Computed values

monoclinic ScTl2SbTe4 (P2/m, monoclinic), Cd dopant on a Tl site (Cd_Tl) (site 1 of 2), 1 in every 8 substituted by PET-MAD-S 1.6 (machine-learned potential) -> substitution energy 0.5 eV
δ-Sb2Te by SCAN+rVV10 -> density of states within about 0.4 eV of the Fermi level 0.232 states/eV per atom
RbScIn2Cl6 (R3), neutral In vacancy (site 2 of 2), 30-atom cell, from the pure elements by r²SCAN (remark: doubtful: it includes the strain energy of another functional's geometry) -> defect formation energy 0.5 eV
L10 NbIr, Mo dopant on an Ir site (Mo_Ir), 1 in every 16 substituted by PET-OMat-S (machine-learned potential) -> substitution energy 1.9 eV
orthorhombic Ti2RuPt5 (Pbam, orthorhombic), neutral Ti antisite on the Pt site (Ti_Pt) (site 3 of 3), 32 atoms per supercell by BEEF-vdW -> density of states within about 0.4 eV of the Fermi level 0.564 states/eV per atom
monoclinic Ca2MnBiO6(010) slab (C2/m, monoclinic), 8.3-Å-thick slab by r²SCAN (remark: not the ground state) -> calculated band gap 0.0 eV
ZrS2, V substituting for Zr in a sheet, 25% V by HISS (remark: doubtful: the run may have ended in a false, metastable or unconverged electronic or spin state) -> calculated widest gap near the Fermi level 1.352 eV, calculated gap between filled and empty levels 0.000 eV, largest spin moment on one atom 1.645 μB
V3MoGe8 (Immm) by MS2 -> calculated band gap 0.0 eV